r²SCAN+rVV10 run on orthorhombic KMnO2 (potassium manganese oxide) in Cmcm finished: ρ = 3.20 g/cc, decomposition energy ΔEd (compound minus competing phases) = 54 meV per atom, cohesive energy Ec = 4.50 eV atom⁻¹
DFT-PBE run on CsInI4 in I41 finished: ρ = 2.49 g/cc, decomposition energy ΔEd (compound minus competing phases) = 17 meV per atom, cohesive energy Ec = 2.29 eV atom⁻¹